CuS (space group R-3m) / r²SCAN / net spin moment: 0.00 μB/atom